a-InGaZnO<sub>4</sub> cooled at a rate of 3 × 10¹² K/s, Zn atom (with a share of the trapped electrons; neighbours O at 1.98, 1.99 and 2.05 Å; nearest metal Ga at 2.51 Å; 1.45 Å from the defect) at an O vacancy (charge 0; the missing O was bonded to 2 Ga and 1 Zn; nearest metals Ga at 1.4 Å, Zn at 1.4 Å, Ga at 2.1 Å, Zn at 3.5 Å and Zn at 3.6 Å) by r2SCAN (remark: a learned potential made the glass) => Δn<sub>s</sub> in the atomic sphere relative to the same atom without the defect 0.05